DFT results

formula  case  method  remark  ΔE_rxn for the ligand-uptake step [eV]
α-AlF3(01-12) at its sixfold-coordinated site  reaction Al(acnac)* + F* + Hacnac(g) → Al(acnac)2* + HF(g) (acnac = 4-iminopent-2-en-2-olate) at a top Al atom (originally bonded to 6 F), 1.92 nm² cell  r2SCAN+rVV10  not checked against measurements; a state may be metastable  0.03
adsorbate-free m-ZrO2(-111)  reaction Zr(dmae)* + Hdmae(g) → Zr(dmae)2* + H* (on O) (dmae = 2-dimethylaminoethoxide) at a top Zr atom (originally bonded to 6 O), 1.33 nm² cell  HSE06-D3(BJ)//r2SCAN+rVV10  not checked against measurements; a state may be metastable; crowded by its periodic images  -1.87